At the r²SCAN+rVV10 level, Ag at the Pt position (Ag_Pt) (next to 4 Mg and 8 Pt) in tetragonal MgPt6Bi [P4/mmm, #123] (substitution level 1/24) shows a substitutional energy of 0.58 eV.
According to r²SCAN+rVV10, Co at the Cd position (Co_Cd) in orthorhombic cadmium orthostannate (Cd2SnO4) [Pbam, #55] (substitution level 1/8) (remark: doubtful: it includes the strain energy of another functional's geometry) has a substitutional energy of 0.93 eV.
At the GGA-PBEsol level, Sc at the Ti position (Sc_Ti) in trigonal TiNi2Si6 [P-3m1, #164] (substitution level 1/4) shows a substitutional energy of -0.25 eV.
According to WC, Bi at the S position (Bi_S) (next to 1 Cd and 3 Mg) in triclinic Mg3Cd4S4Se3 [P1, #1] (substitution level 1/8) (remark: doubtful: it includes the strain energy of another functional's geometry) has a substitutional energy of 4.00 eV.
According to r²SCAN+rVV10, Ge at the Si position (Ge_Si) in tetragonal CaFe2Si2 [I4/mmm, #139] (substitution level 1/10) has a substitutional energy of 0.15 eV.
According to PET-MAD-S 1.6 (machine-learned potential), Ti at the Zn position (Ti_Zn) (site 1 of 3) in alpha-zinc phosphide [P42/nmc, #137] (substitution level 1/24) has a substitutional energy of -0.43 eV.
According to BEEF-vdW, Sb at the vanadium position (Sb_V) (next to 3 S and 3 Se) in triclinic ordered VPtS1.5Se2.5 [P1, #1] (substitution level 1/4) (remark: doubtful: it includes the strain energy of another functional's geometry) has a substitutional energy of 1.95 eV.
At the r²SCAN level, Cd at the Al position (Cd_Al) (site 1 of 2) in orthorhombic ordered Sc0.25In0.25Al0.5N [Pmm2, #25] (substitution level 1/8) shows a substitutional energy of 5.27 eV.
According to MACE-MPA-0 (machine-learned potential), Pb substituting for V in A15 V3Pt [Pm-3n] (1 in 24) has a substitutional energy of 2.30 eV.
At the GGA-PBEsol level, Zn substituting for Ni in MnNiN2 [I-42d] (1 in 8) shows a substitutional energy of 0.28 eV.
At the r²SCAN level, Cl at the As position (Cl_As) in tetragonal cadmium diarsenide (CdAs2) [I4122, #98] (substitution level 1/16) shows a substitutional energy of 0.59 eV.
According to HSE06, Zr substituting for Y in Y2Au3Ga4Al [C222] (1 in 6) (remark: doubtful: it includes the strain energy of another functional's geometry) has a substitutional energy of 1.33 eV.
At the r²SCAN level, Sb at the Ge position (Sb_Ge) in rhombohedral BaMg2Zn2Ge2 [R-3m, #166] (substitution level 1/8) (remark: doubtful) shows a substitutional energy of -0.06 eV.
At the r²SCAN+SOC level, La at the Ba position (La_Ba) (next to 5 Ba and 4 Ga) in tetragonal Ba4AuGa [P4/mmm, #123] (substitution level 1/16) shows a substitutional energy of -0.05 eV.
At the PET-MAD-S 1.6 (machine-learned potential) level, Cu substituting for Rh in ZrRh3B [Pm-3m] (1 in 24) shows a substitutional energy of 1.29 eV.
According to GGA-PBEsol, S at the As position (S_As) (site 6 of 6) in monoclinic GaAlBAs3 [Pm, #6] (substitution level 1/24) (remark: doubtful) has a substitutional energy of 0.50 eV.
At the WC level, Br at the Te position (Br_Te) in tetragonal Co2AuTe4 [I41/amd, #141] (substitution level 1/16) (remark: doubtful: it includes the strain energy of another functional's geometry) shows a substitutional energy of 0.10 eV.
At the PET-OMat-S (machine-learned potential) level, In at the Ag position (In_Ag) (site 3 of 3) in rhombohedral Ag3Cu3Al [R3m, #160] (substitution level 1/12) shows a substitutional energy of -0.22 eV.
At the HSE06 level, S at the Te position (S_Te) (next to 3 La, 1 Sc and 2 Y) in triclinic La3Y2ScTe6 [P-1, #2] (substitution level 1/18) shows a substitutional energy of -1.20 eV.
According to HSE06, Sb at the P position (Sb_P) (4-fold site) in tetragonal BaYMn4P4 [P4/mmm, #123] (substitution level 1/16) (remark: doubtful: it includes the strain energy of another functional's geometry) has a substitutional energy of 0.78 eV.
At the GGA-PBEsol level, Cl at the S position (Cl_S) in rhombohedral Y4SeS2 [R-3m, #166] (substitution level 1/8) shows a substitutional energy of 1.60 eV.
At the HSE06 level, Sn at the Ga position (Sn_Ga) (site 1 of 8) in monoclinic ordered GaP0.25As0.375Sb0.375 [Pm, #6] (substitution level 1/16) shows a substitutional energy of 1.43 eV.
At the GGA-PBEsol level, O at the N position (O_N) in trigonal Ti3CAsN [P-3m1, #164] (substitution level 1/8) shows a substitutional energy of -1.11 eV.
At the r²SCAN+rVV10 level, vanadium at the Mo position (site 2 of 3) in trigonal TaMo3Se6Te2 [P3m1, #156] (substitution level 1/9) shows a substitutional energy of -0.05 eV.
At the vdW-DF-cx level, Cl at the S position (Cl_S) (3-fold site) in rhombohedral LaCr6S8 [R-3, #148] (substitution level 1/16) (remark: doubtful: it includes the strain energy of another functional's geometry) shows a substitutional energy of -0.08 eV.
At the SG4 level, Hg at the Zn position (Hg_Zn) (site 3 of 3) in monoclinic MgCd2Zn3Te6 [Pm, #6] (substitution level 1/12) shows a substitutional energy of 0.39 eV.
According to MACE-MPA-0 (machine-learned potential), C substituting for N (site 1 of 4) in GaAl2N3 [C2/m] (1 in 18) has a substitutional energy of 2.89 eV.
At the TM level, Y substituting for Pd in L12 PdCu3 [Pm-3m] (1 in 8) (remark: doubtful: it includes the strain energy of another functional's geometry) shows a substitutional energy of 0.94 eV.
At the SG4 level, Cd substituting for Bi in tetradymite-type Bi2Te2Se [R-3m] (1 in 14) (remark: doubtful: it includes the strain energy of another functional's geometry) shows a substitutional energy of 0.60 eV.
At the r²SCAN+D3(BJ) level, Re at the Nb position (Re_Nb) in hexagonal WNbS4 [P-6m2, #187] (substitution level 1/4) shows a substitutional energy of 0.62 eV.
According to r²SCAN, Ru at the Zr position (Ru_Zr) in CdI2-type zirconium ditelluride (substitution level 1/9) (remark: doubtful: it includes the strain energy of another functional's geometry) has a substitutional energy of 3.45 eV.
According to HSE06, In substituting for Tl in Ba2TlNbO6 [I4/m] (1 in 4) has a substitutional energy of -2.84 eV.